Calculated properties

AgCaAs (P-62m), under biaxial strain of +1.6% in the (0001) plane, other dimensions fixed by PBE (remark: without LO-TO splitting) -> maximum zone-center phonon frequency (no LO-TO splitting) 216 1/cm
GaAl2As3 (I-4m2) by PBE -> calculated E_gap 1.30 eV
MoW3S4Se4 (P3m1), (0001) plane strained biaxially by -3% by PBEsol (remark: doubtful) -> direction-averaged hole mass mh (harmonic mean) 0.768 m₀
SnSi5C6 (P3m1) by SevenNet-l3i5 (machine-learned potential) -> formation energy -0.01 eV atom⁻¹